Simulation summary

According to r2SCAN, Ge diffusion along the Σ3 (111)[1-10] symmetric tilt grain boundary in fcc Cu (remark: this method missed its lab check) has a migration barrier of the pair of substitutional Ge and a vacancy on Cu sites (along [1-10]) of 0.81 eV and a migration barrier of the pair of substitutional Ge and a vacancy on Cu sites (along [11-2]) of 0.81 eV.